DFT results

Crystal & Space group & Theory & Mean atomic volume [A^3/atom] \\
\hline
MgMoSe$_4$ & C2/c, no. 15 & rVV10 & 25.1 \\